1. CaIrO3 [P6_322]: r²SCAN+SOC electronic DOS in a window of about ±0.2 eV centered on the Fermi energy 0.347 states/eV per atom
2. Pd2Se [P6_3/mmc], in the Pd2Te lattice: DFT (PBEsol) electronic DOS in a window of about ±0.2 eV centered on the Fermi energy 0.717 states/eV per atom
3. In2Cu2BiSb [P-4m2], at p = 4 GPa: SCAN (remark: doubtful: the k-mesh, or the interpolation on it, may be too coarse) electronic DOS in a window of about ±0.2 eV centered on the Fermi energy 0.455 states/eV per atom
4. Ca3ZnO [Pm-3m]: optB86b-vdW electronic DOS in a window of about ±0.2 eV centered on the Fermi energy 0.656 states/eV per atom, elastic stiffness constant C44 41.57 GPa
5. LaPtIn4Ga2 [P4/mmm]: r²SCAN-L electronic DOS in a window of about ±0.2 eV centered on the Fermi energy 0.300 states/eV per atom
6. Pd4In3Sn3 [P3m1]: DFT (PBEsol) (remark: doubtful) electronic DOS in a window of about ±0.2 eV centered on the Fermi energy 0.350 states/eV per atom
7. IrNi5 [P-62m], +1.5% biaxial strain in the (0001) plane, other dimensions held: DFT (r2SCAN) electronic DOS in a window of about ±0.2 eV centered on the Fermi energy 1.274 states/eV per atom, spin polarization around the Fermi energy -75.58 %, largest single-site spin moment (m_max) 0.892 μB, orbital moment of the most magnetic element 0.124 μB, elastic strain energy 9.026 meV/atom, average in-plane normal stress (+ tensile, − compressive) 7.751 GPa
8. UFe3B2 [P6/mmm], biaxially strained by +4.5% in the (0001) plane: PBEsol+SOC electronic DOS in a window of about ±0.2 eV centered on the Fermi energy 0.898 states/eV per atom, elastic strain energy 62.51 meV/atom, average in-plane normal stress (+ tensile, − compressive) 19.96 GPa
9. HfTiCu [P4/nmm], +1.5% equibiaxial strain in (110), other strain components zero: DFT (r2SCAN) electronic DOS in a window of about ±0.2 eV centered on the Fermi energy 0.496 states/eV per atom, average in-plane normal stress (+ tensile, − compressive) 4.082 GPa
10. Ti2S2SeTe [Pm]: r²SCAN+rVV10 electronic DOS in a window of about ±0.2 eV centered on the Fermi energy 0.580 states/eV per atom
11. HgPb2Sn2Te5 [R3m]: vdW-DF-C09 electronic DOS in a window of about ±0.2 eV centered on the Fermi energy 0.117 states/eV per atom
12. K2TaBr6 [Fm-3m]: DFT (LDA) electronic DOS in a window of about ±0.2 eV centered on the Fermi energy 0.709 states/eV per atom